Simulation summary

Q: What does HSE06 give for P substituting for Te (site 1 of 3) in MgCd5Te6 [P-4m2] (1 in 12)?
A: The calculated maximum gap around the Fermi energy is 1.572 eV and the calculated highest occupied to lowest unoccupied eigenvalue gap is 0.000 eV.

Q: What does r²SCAN give for tetragonal K₂CdGeO₄ [I4̄]?
A: The conduction-band effective mass is 0.41 m_0.

Task: estimate the HSE06 result for a (112̄0)-oriented surface of trigonal KGeO₆I [P312] (film thickness 10.1 Å).
Answer: γ_surf 0.90 J m⁻²

Q: What does r²SCAN give for a Hf substitutional on Ta (next to 2 Nb, 2 Ta and 4 W) in monoclinic Ta₂NbW₅ [P2/m] (25% Hf substitution)?
A: The length of lattice vector a is 2.807 Å, the cell length b is 9.092 Å, the c-axis lattice parameter is 5.310 Å, the average bond length at the dopant site (8 nearest neighbors) is 2.816 Å and the change in average atomic volume is 0.953 %.

Task: estimate the r²SCAN result for S substituting for Cl in Cs2PuCl6 [P-3m1] (1 in 18).
Answer: total magnetic moment per cell 11 μ_B

Q: What does LDA give for InAl5As6 [C2]?
A: The conduction-band effective mass is 0.31 m_0.

Q: What does HSE06 give for a Pt substitutional on Pd (9-fold site) in hexagonal CaPd₄Ga₆ [P6̄m2] (substitution level 1/12)?
A: The density of states within about 0.4 eV of the Fermi energy is 0.302 states/eV per atom.

Task: estimate the HISS+SOC result for a (110)-oriented surface of orthorhombic Ga₃As₂Sb [Cmc2₁] (film thickness 4.0 Å).
Answer: calculated E_g (direct) 2.619 eV